Simulation summary

When SnWO5 [Cc] (-2% uniaxial strain along [010]) is calculated with TPSS (remark: doubtful), the electron effective mass is 1.37 electron masses.
When In3V3N8 [P-6] is calculated with r2SCAN meta-GGA, the electron effective mass is 2.19 electron masses.
When an atomically thin sheet of Sb2Se2Te is calculated with r2SCAN meta-GGA, the electron effective mass is 0.12 electron masses.
We ran r2SCAN meta-GGA on In3P2As [Pmm2] and found that its electron effective mass is 0.05 electron masses.
When InGa5Al2N8 [I-4m2] (+0.5% biaxial strain in the (001) plane) is calculated with GLLB-SC, the electron effective mass is 0.20 electron masses.
When Cd2S3Te3Zn4 [Cm] (+3% biaxial strain in the (001) plane) is calculated with r2SCAN+D3(BJ)-ATM, the electron effective mass is 0.13 electron masses.
When Al4SSeTe2 [Pm] is calculated with DFT-LDA, the electron effective mass is 0.49 electron masses.
We ran PBE+D3(BJ) on WMo3S8 [P-6m2] (+1.5% uniaxial strain along [11-20]) (remark: doubtful) and found that its electron effective mass is 0.63 electron masses.
When F3Sb [Fm-3m] is calculated with DFT (PBEsol), the electron effective mass is 0.50 electron masses.
We ran DFT (PBE) on Cu2LiNaTe2 [P-3m1] and found that its electron effective mass is 0.12 electron masses.
We ran PBE+D3 on Bi2Sb2Se3Te3 [R3m] (remark: doubtful: the gap is so narrow that the bands may be inverted) and found that its electron effective mass is 0.17 electron masses.
When O4SiZn2 phase II (-0.75% biaxial strain in the (001) plane) is calculated with mBJ, the electron effective mass is 0.43 electron masses.
When NaLiSbNbO6 [R3] is calculated with DFT (PBE), the electron effective mass is 0.60 electron masses.
We ran DFT (PBE) on Sc3InN4 [Pm-3m] (-0.8% biaxial strain in the (001) plane) and found that its electron effective mass is 0.31 electron masses.
We ran DFT (PBE) on AlGaN2 [P3m1] (-1% uniaxial strain along [1-100]) and found that its electron effective mass is 0.24 electron masses.
We ran DFT (PBEsol) on LiMgP [P4/nmm] and found that its electron effective mass is 0.43 electron masses.
When LiCr2InF8 [I422] (+1.2% biaxial strain in the (001) plane) is calculated with DFT (PBE), the electron effective mass is 0.73 electron masses.
We ran DFT-LDA on BiNaO6Ti2 [I-42m] and found that its electron effective mass is 0.89 electron masses.
When an atomically thin sheet of MgP2S6Sn (-1.6% biaxial strain in its plane) is calculated with r2SCAN meta-GGA, the electron effective mass is 0.66 electron masses.
We ran DFT-LDA on Br6Cs2GeSn [P4/m] (remark: doubtful: the gap is so narrow that the bands may be inverted) and found that its electron effective mass is 0.07 electron masses.
When AuBr [I41/amd] (at 6 GPa) is calculated with AM05, the electron effective mass is 0.08 electron masses.
We ran vdW-DF on Ba2O6SnTi [P4/mmm] (at 8 GPa) and found that its electron effective mass is 0.37 electron masses.
We ran DFT (PBE) on AlFe3O6 [R3] (-1.6% uniaxial strain along [0001]) (remark: doubtful) and found that its electron effective mass is 3.98 electron masses.
We ran DFT (PBE) on CdTe2Zn [P3m1] and found that its electron effective mass is 0.07 electron masses.